compound	space group	system	functional	remark	highest-frequency Γ mode without LO–TO splitting [cm^-1]
InGaPAs	R3m	+1.5% equibiaxial strain in (0001)	PBE	without LO-TO splitting	320
ordered Si₀.₅Ge₂.₅Sb₄	Pm	-	PET-OMat-S (machine-learned potential)	without LO-TO splitting	339
MoSeTe	P6̄m2	-4.5% (0001) biaxial strain, out-of-plane dimension fixed	LDA	without LO-TO splitting	355
In2SeS	-	sheet	PET-OMat-S (machine-learned potential)	without LO-TO splitting	258
ZrTaInC	P6̄m2	-	PET-OMat-S (machine-learned potential)	without LO-TO splitting	621
B₂NP	R3m	-	PBE	without LO-TO splitting	970
BaAlSi	P-6m2	-1% biaxial strain in the (0001) plane	AM05	without LO-TO splitting	439
InAlO₃	R3c	-	PBE	without LO-TO splitting	656
In₂Ga₂Se₃Te	P3m1	-	PBE+D3(BJ)	without LO-TO splitting	257
Y₂PCl₃	P4/mmm	-	PBEsol	without LO-TO splitting	260
Ga₂Al₃P₃As₂	Cm	-	GFN1-xTB (tight binding)	without LO-TO splitting	394
WMo₂N₃	Cmc2₁	-	PET-OMAD-S (machine-learned potential)	without LO-TO splitting	629
GeSe	-	sheet, +2% biaxial strain in its plane	PBEsol	without LO-TO splitting	240
Sc₂GaAlO₆	Cm	-	SevenNet-0 (machine-learned potential)	without LO-TO splitting	733
wurtzite CdSe	P6₃mc	uniaxial strain ε = -1% along [0001]	PET-OMat-S (machine-learned potential)	without LO-TO splitting	177
Zn₆STe₅	P4̄m2	-	Stillinger-Weber (force field)	without LO-TO splitting	403
CsCd4P3	R-3m	-	PBEsol	without LO-TO splitting	271
Mo₈N₅	Cmmm	-	PET-OMat-S (machine-learned potential)	without LO-TO splitting	660
KLaZr₂O₆	I4̄2m	-	SevenNet-l3i5 (machine-learned potential)	without LO-TO splitting	765
ZnSiN₂	P3m1	-	AM05	without LO-TO splitting	1004
CuAu-ordered InGaSb2	P-4m2	-0.8% uniaxial strain along [100]	PBEsol	without LO-TO splitting	204
MoAl₂	P4/mmm	-1.5% equibiaxial strain in (001)	PET-OMat-S (machine-learned potential)	without LO-TO splitting	396
Na₂LiTe₃	Cmcm	-	PET-MAD-S 1.6 (machine-learned potential)	without LO-TO splitting	209
hexagonal Na3P	P63/mmc	-	SevenNet-0 (machine-learned potential)	without LO-TO splitting	230